Calculated properties

DFT (r2SCAN) run on low-density amorphous InGaZnO4 (5.53 g/cm³), Zn atom (bonded to 6 O at 1.87 to 2.37 Å), defect-free quenched configuration #5 (remark: such values missed their lab check; a learned potential made the glass) finished: ⁶⁷Zn NQCC (C_Q) = -37.5 MHz, quadrupole asymmetry parameter η = 0.47
LAK on r2SCAN geometries run on a-In–Ga–Zn–O with cation ratio In:Ga:Zn = 3:1:2, Zn atom (bonded to 3 O and 1 H; to 4 O without the defect; 1.67 Å from the defect) at interstitial H (charge -1; as H on metal; nearest metals Zn at 1.6 Å, Zn at 1.7 Å, Ga at 3.1 Å, In at 3.3 Å and In at 3.3 Å) (remark: such values missed their lab check; a learned potential made the glass; usually not the lowest form at this charge) finished: ⁶⁷Zn NQCC (C_Q) = -17.5 MHz
r2SCAN with semicore states run on amorphous ternary oxide containing gallium and zinc in a mole ratio of 1 to 5, Zn atom (bonded to 4 O at 1.93 to 2.05 Å) (the lower in coupling of 2 such), defect-free quenched configuration #2 (remark: such values missed their lab check; a learned potential made the glass) finished: ⁶⁷Zn NQCC (C_Q) = 21.7 MHz
HSE06 on r2SCAN geometries run on amorphous ternary oxide containing indium and zinc in a mole ratio of 1 to 2, Zn atom (bonded to 5 O; 2.75 Å from the defect) at interstitial H (charge -1; as H on metal; nearest metals Zn at 1.7 Å, Zn at 1.7 Å, Zn at 1.8 Å, Zn at 2.8 Å and In at 3.2 Å) (remark: such values missed their lab check; a learned potential made the glass; it may ionize in a larger cell; usually not the lowest form at this charge) finished: ⁶⁷Zn NQCC (C_Q) = -15.1 MHz
HSE06 on r2SCAN geometries run on amorphous ternary oxide containing indium and zinc in a mole ratio of 1 to 3, Zn atom (bonded to 4 O at 1.93 to 2.02 Å) (the lower in coupling of 2 such), defect-free quenched configuration #1 (remark: such values missed their lab check; a learned potential made the glass) finished: ⁶⁷Zn NQCC (C_Q) = -11.0 MHz
LAK on r2SCAN geometries run on a-In–Ga–Zn–O with cation ratio In:Ga:Zn = 1:1:2, Zn atom (with a share of the trapped electrons; neighbours O at 1.95, 2.05 and 2.16 Å; nearest metal Ga at 2.39 Å; 3.61 Å from the defect) at an O vacancy holding one H (charge -1; as H on metal; the missing O was bonded to 1 Ga and 2 Zn; nearest metals Zn at 1.6 Å, Zn at 1.9 Å, Ga at 2.0 Å, Zn at 2.9 Å and Ga at 3.3 Å) (remark: such values missed their lab check; a learned potential made the glass; it may ionize in a larger cell; metals trap two of the electrons, and in HSE06 such forms are almost never as stable as charge +1) finished: ⁶⁷Zn NQCC (C_Q) = 25.4 MHz, quadrupole asymmetry parameter η = 0.82